When the (100) facet of Sc6ZnTe2 [No. 62] is calculated with r²SCAN+rVV10, the work function Φ is 3.60 eV. We ran vdW-DF3-opt2 on the (01-11) surface of SnTe2 [P-3m1] and found that its work function Φ is 4.95 eV. We ran r2SCAN on the (1-12) facet of Zr6RuO [No. 2] and found that its work function Φ is 3.84 eV. We ran r2SCAN on the (001) surface of MnIr2 [Cmcm] and found that its work function Φ is 5.08 eV. We ran r2SCAN on the (211) surface of ThPt2Zn4 [P42/mnm] and found that its work function Φ is 4.08 eV. When the (010) facet of platinum digermanide [No. 58] is calculated with r2SCAN, the work function Φ is 4.65 eV. We ran r2SCAN on the (111) facet of Hf2BN [No. 63] and found that its work function Φ is 3.19 eV. When the (113) facet of ScNiGa5 [No. 123] (spin polarisation off) is calculated with r2SCAN, the work function Φ is 4.20 eV. When the (101) surface of ZrAu4 [Pnma] is calculated with r2SCAN, the work function Φ is 4.91 eV. When the (113) surface of Ta5W3 [P4/mmm] is calculated with r2SCAN, the work function Φ is 3.99 eV. We ran r2SCAN on the (130) surface of Hf4TlN2 [Cmcm] and found that its work function Φ is 3.85 eV. When the (001) facet of Fe2NiB [No. 62] is calculated with r2SCAN, the work function Φ is 4.76 eV. When the (310) surface of ZnZr8N4 [I4/m] is calculated with PBEsol, the work function Φ is 3.62 eV. When the (112) facet of La2Ni4CuGe3 [No. 115] (spin polarisation off) is calculated with r2SCAN, the work function Φ is 3.62 eV. When the (11-22) facet of Na3Sc2Pb3 [No. 193] is calculated with r2SCAN, the work function Φ is 3.33 eV. We ran r2SCAN on the (001) facet of Pt2Ge [No. 139] and found that its work function Φ is 5.09 eV.